Computed values

| formula | space group | functional | depth of the opposite-spin VBM below the overall VBM [eV] | onset of opposite-spin states above the bottom of the conduction band [eV] |
|---|---|---|---|---|
| Fr$_{2}$NaAmI$_{6}$ | Fm$\bar{3}$m | r²SCAN+rVV10 | 0.41 | 2.84 |